Computed values

* gaseous BiPh2, name: diphenylbismuth: ωB97M-V//ωB97X-D3(BJ) Bi 6p weight in the hole orbital created by vertical ionization 84 %, C 2p weight in the hole orbital created by vertical ionization 16 %, RMS radius of the orbital vacated by vertical ionization 2.2 angstrom
* gaseous BiMe, name: methylbismuth: ωB97M-V//ωB97X-D3(BJ) Bi 6p weight in the hole orbital created by vertical ionization 97 %, RMS radius of the orbital vacated by vertical ionization 1.7 angstrom
* gaseous Bi(vinyl)2, name: divinylbismuth: ωB97M-V//ωB97X-D3(BJ) Bi 6p weight in the hole orbital created by vertical ionization 82 %, C 2p weight in the hole orbital created by vertical ionization 18 %, RMS radius of the orbital vacated by vertical ionization 2.1 angstrom